According to BEEF-vdW, Ni_Co (site 4 of 5) in IrCo9 in P-6m2, hexagonal (11.1% Ni doping) has a density of states within about 0.4 eV of the Fermi level of 1.028 states/eV per atom, a spin polarisation near the Fermi level of -47.04 %, a net spin moment of the cell of 13.94 μB and a largest spin moment on one atom of 1.675 μB.
According to vdW-DF3-opt2, Bi_Se (next to 2 Ti and 1 Zr) in ordered Zr0.5Ti0.5Se2 in P2/m, monoclinic (6.25% Bi doping) has a density of states within about 0.4 eV of the Fermi level of 0.401 states/eV per atom.
At the DFT-r2SCAN level, Pt_Ni in NiCo2O4 (nickel cobaltite) in I41/amd, tetragonal (1 out of 4) (remark: doubtful: the cells may be in different spin or electronic states, so their differences needn't come from the stated change) shows a density of states within about 0.4 eV of the Fermi level of 0.387 states/eV per atom, a spin polarisation near the Fermi level of -48.76 % and a net spin moment of the cell of 4.006 μB.
At the DFT-HSE06 level, WSi5C6 in Pmm2, orthorhombic shows a density of states within about 0.4 eV of the Fermi level of 0.130 states/eV per atom.
According to DFT (LDA), V_Sn[0] (site 4 of 4) in Au3Cu5Sn8 in P-3m1, trigonal (48-atom simulation cell) has a density of states within about 0.4 eV of the Fermi level of 0.355 states/eV per atom.
According to r2SCAN+rVV10, a neutral Ag vacancy (site 1 of 2) in FeAg2ZnO4 in P2/m (32-atom cell) has a density of states within about 0.4 eV of the Fermi level of 0.215 states/eV per atom, a spin polarisation near the Fermi level of 48.01 %, a net spin moment of the cell of 15.01 μB and a largest spin moment on one atom of 3.165 μB.
At the r2SCAN+D3(BJ)-ATM level, Ga_Ir[0] in Y2Ir3Ga in R-3m, rhombohedral (24-atom simulation cell) (remark: doubtful: the average over energy may be far from the value at the Fermi level itself, and can even change the other way) shows a density of states within about 0.4 eV of the Fermi level of 0.523 states/eV per atom.
At the DFT-r2SCAN level, PdNb2Te5Se in Cm shows a density of states within about 0.4 eV of the Fermi level of 0.269 states/eV per atom.
According to GAM, Hf_Y in SrY2Sn9 in P4/mmm, tetragonal (1 out of 4) has a density of states within about 0.4 eV of the Fermi level of 0.521 states/eV per atom.
According to HSEsol, AuCu2Zn in Pmmm has a density of states within about 0.4 eV of the Fermi level of 0.233 states/eV per atom.
According to HLE17, Ta2N (ditantalum nitride) in P-31m, trigonal has a density of states within about 0.4 eV of the Fermi level of 0.410 states/eV per atom.
At the TM level, In5NP2Sb2 in Cm, monoclinic shows a density of states within about 0.4 eV of the Fermi level of 0.118 states/eV per atom.
According to optB88-vdW, Bi substituting for Si in Mn3Si in Fm-3m (12.5% Bi) (remark: doubtful) has a density of states within about 0.4 eV of the Fermi level of 0.889 states/eV per atom, a spin polarisation near the Fermi level of 71.38 %, a net spin moment of the cell of 9.128 μB and a largest spin moment on one atom of 2.539 μB.
At the DFT-r2SCAN level, V_Pt[0] in HfPtGa6 in R-3m, rhombohedral (32-atom simulation cell) shows a density of states within about 0.4 eV of the Fermi level of 0.326 states/eV per atom.
According to DFT-HSE06, PtIn in Pm-3m has a density of states within about 0.4 eV of the Fermi level of 0.283 states/eV per atom.
At the SG4 level, Ba2PdCu3Sb4 in P-4m2, tetragonal (remark: doubtful) shows a density of states within about 0.4 eV of the Fermi level of 0.383 states/eV per atom.